Q: What does GGA-PBE give for In3Al2PSb4 (space group R3m)?
A: The enthalpy of formation is -0.15 eV per atom.

Q: What does GGA-PBEsol give for ZnMnCdS₃ (space group Imm2, orthorhombic) (remark: not the ground state)?
A: The directionally averaged hole effective mass (harmonic mean) is 0.327 mₑ and the max. atomic spin moment ms is 4.236 μ_B.